Li2TaNbO6 (space group R-3), +2.4% uniaxial strain along [1-100] by MACE-MPA-0 (machine-learned potential) → volume 11.2 Å3/atom
2H-WSSe (space group P6_3mc), under biaxial strain of +2% in the (0001) plane by PET-OMat-S+D3(BJ) (machine-learned potential) → volume 19.3 Å3/atom
rhombohedral Zr3Sn3N8 (zirconium tin nitride) (space group R3) by PET-OMAD-S (machine-learned potential) → volume 15.3 Å3/atom
tetragonal TaZrC2 (tantalum zirconium carbide) (space group P4/mmm) by PBE → D(E) averaged from about 0.2 eV below to about 0.2 eV above E_F 0.287 states/eV per atom, mean Fermi velocity ⟨v_F⟩ 7.406 10⁵ m/s, unscreened plasma energy averaged over polarisation directions 6.303 eV, ab-plane unscreened plasma frequency 6.191 eV, ω_p ∥ c 6.522 eV, (ρλ)_avg over directions 9.950 10⁻¹⁶ Ω m²